DFT results

Compound	Case	Theory	Remark	log10 of the reactive uptake coefficient at 300 °C, excluding site blocking by the layer
HCOOH(ads) → CHOH(ads) + O(ads) on Mo(321) at a (CH3)3CN precoverage of 3.0 nm⁻²	supercell area of 1.67 nm²	harmonic transition-state theory on RPBE//rev-vdW-DF2	the layer has a lower arrangement that the search missed; counts from the reactant's rearranged layer; the search may have missed a lower arrangement of the layer; any barrier to entering the layer is left out	-11.1